Simulation summary

When Si incorporated on the B sublattice neighboring O incorporated on the N sublattice in h-BN (#194) (at the measured lattice, charge 0, atom: B with 2 N at 1.42 to 1.44 Å and 1 O at 1.44 Å, 1.4 Å from the defect) is calculated with HSE06 ΔSCF on r2SCAN geometries (remark: such values missed their lab check, which had only other elements), the core-level B 1s binding-energy shift (relative to the perfect crystal) is 1.41 eV.